Simulation summary

Task: estimate the r²SCAN+rVV10 result for the reaction Nb-O + CH3OH → Nb-OCH3 + H-O of one molecule with one Nb-O bond in amorphous Nb2O5 (at one 2.05 Å bond picked as typical, with the attacked Nb bonded to 7 O, and the leaving O to 2 Nb at an angle of 110° to the bond, before the molecule comes) (remark: a learned potential made the glass).
Answer: Bader charge of the attacked Nb 2.85 e and Bader charge of the leaving O -1.05 e